DFT results

harmonic transition-state theory on r²SCAN+rVV10//rev-vdW-DF2 run on Al(CH3CH(CH2)CH3)(acac)* dissociation into Al(acac)* and CH3CH(CH2)CH3* on Al/Ni-terminated NiAl(110), acac: acetylacetonate (remark: the same calculation in rev-vdW-DF2 missed its lab check on barriers) finished: log10 k_fwd (s⁻¹) at 200 °C = 2.9, log10 k_fwd (s⁻¹) at 300 °C = 4.7, log10 k_fwd (s⁻¹) at 400 °C = 5.9, log10 of the reverse rate coefficient in s⁻¹ per surface site at 300 °C, for unit coverages of the reacting species = 9.1
r²SCAN+rVV10 run on clean W(110) surface, reaction HfCl4 → HfCl3* + Cl* at a full inhibitor layer of (dimethylamino)trimethylsilane (bound by SiMe3(NMe2) → SiC5H14N* + ½ H2; 2.0 per nm²), less one molecule per cell,, 1.48 nm² surface unit cell (remark: not checked against measurements) finished: TS energy relative to separated reactants = -3.39 eV, transition-state energy relative to the adsorbed state = 0.27 eV, transition-state energy difference between the inhibited and uninhibited surfaces (inhibited − uninhibited, each at its best site) = -0.37 eV, adsorbed-product state energy with respect to the isolated reactants = -3.46 eV
r²SCAN+rVV10//rev-vdW-DF2 run on the reaction CH3CH2OH* + O* → CH3CH2O* + OH* on Mo(110) (remark: the same calculation in rev-vdW-DF2 missed its lab check) finished: energy barrier measured from the isolated adsorbed reactants = 0.14 eV
DFT (r2SCAN) run on Nb in Im-3m, free-standing 0.66 nm thick (100) film, 4 atomic layers, 300 K, current along [001], by projection on atomic spheres (remark: magnetic here, unlike the bulk, perhaps spuriously; functionals differ widely on its moments) finished: ballistic conductance projected onto layer 1 from the top, normalized to the total = 32.9 %, ballistic conductance projected onto layer 2 from the top, normalized to the total = 17.1 %
ωB97M-V//ωB97X-D3(BJ) run on gas-phase dissociation SiMe2I2 → SiMeI2 + CH3 (remark: not checked against measurements) finished: BDE(0 K) = 3.86 eV
rev-vdW-DF2//r²SCAN+rVV10 run on clean GaN (10-10), reaction GaCH3(g) → GaCH3* (adsorption of a growth species), surface cell area 1.32 nm² (remark: not checked against measurements) finished: ΔE_ads (negative when energetically favorable) = -2.27 eV
r²SCAN-D4//ωB97X-D3(BJ) run on gas-phase dissociative electron attachment e⁻ + NMe3 → CH2NMe2⁻ + H, parent molecule: trimethylamine (remark: not checked against measurements) finished: thermochemical reaction threshold ΔE(0 K) = 4.10 eV
DFT (r2SCAN) run on amorphous mixed oxide of indium, gallium and zinc in the atomic proportions 5:1:3, Zn atom (bonded to 4 O at 1.94 to 2.03 Å), defect-free, melt-quenched sample 3 (remark: such values missed their lab check; a learned potential made the glass) finished: ⁶⁷Zn quadrupole coupling constant (C_Q) = 20.9 MHz, asymmetry parameter of the nuclear quadrupole interaction = 0.20
hybrid DFT (HSE06) run on zinc-blende SiGe in F-43m, interstitial F, an ordered alloy, charge 0, spin 1/2, about Cs symmetry, nucleus: Si with 4 Ge at 2.38 to 2.40 Å, 5.51 Å from the atom with the most spin, mean of 2 alike (remark: this charge is never the stable one; the isotropic part lacks core polarization) finished: isotropic part of the ²⁹Si hyperfine tensor = -32.8 MHz, ²⁹Si anisotropic hyperfine parameter b (with A∥ = a + 2b) = -2.40 MHz
transition-state theory on r²SCAN+rVV10 run on methylated amorphous SiO2 (a model of SiOCH), with 2.8 Si-CH3 and 1.4 OH per nm², reaction Ru(C6H6)(chd) → Ru(C6H6)* + chd (with further changes of bonds; Ru(C6H6)(chd) = (benzene)(1,3-cyclohexadiene)ruthenium), 1.45 nm² cell, gas at 10 Pa (remark: this method missed its lab check on sticking probabilities; a lower path may exist; one patch of a glass that a learned potential made; other bonds change too; the adsorbed product is no minimum; the slab may have a lower form; with estimated vibrations) finished: log10 of the net turnover frequency in s⁻¹ at 150 °C, neglecting competing reactions = -18.2, log10 of the net turnover frequency in s⁻¹ at 250 °C, neglecting competing reactions = -15.2, log10 of the net turnover frequency in s⁻¹ at 350 °C, neglecting competing reactions = -13.2, log10 of the net turnover frequency in s⁻¹ at 450 °C, neglecting competing reactions = -11.7
r²SCAN+rVV10//rev-vdW-DF2 run on reaction Ru(Cp)* → Ru* + (Cp)* on Ru(0001) (remark: the same calculation in rev-vdW-DF2 missed its lab check; DFT didn't follow the whole path) finished: forward activation barrier from the adsorbed reactant = 0.92 eV
hybrid DFT (HSE06) run on Σ11 (332)[1-10] symmetric tilt grain boundary in rock-salt MgO (remark: not checked against measurements) finished: ideal work of separation = 3.62 J/m2
RPBE on rescaled rev-vdW-DF2 geometries run on I in place of one Ir atom in the top plane of the Ir(111) surface, I relaxes off the site (remark: the same calculation in rev-vdW-DF2 missed its lab check on pure metals; metastable, as the impurity lies lower away from the site) finished: reaction energy for substituting I for Ir, consuming HI(g) and yielding ½ H2(g) and Ir(s) = 0.14 eV, seg. energy (ref. like site at depth 4.4 Å, negative favors this site) = -4.78 eV
r²SCAN+rVV10 + SOC run on Ge on S's site in free-standing monolayer 1T-HfS2 (remark: a shallow level, mostly set by the cell's size; depends on the cell's size; such values missed their lab check) finished: ε(1+/2+) − E_v = 0.98 eV, E_c − ε(1+/2+) = 0.58 eV, ε(+2/+1) vs. vacuum = -5.66 eV
CCSD(T)//ωB97X-D3(BJ) run on BCl3 + CH3CH(CH3)OH → BCl2OCH(CH3)2 + HCl (gas-phase protonolysis) finished: heat of reaction ΔH at 298 K = -72.6 kJ mol⁻¹
r²SCAN-D4//PBE0-D3(BJ) run on gas-phase reaction [MoO2Cl2]2 → 2 MoO2Cl2 (remark: not checked against measurements; the dimer is a loose pair) finished: reaction enthalpy for dissociation at 298 K = 24.9 kJ mol⁻¹